- SnGeSe2 [Pmc21], sheet, 2 layers: HSE06@PBE (remark: doubtful) ionization potential (IP) 5.0 eV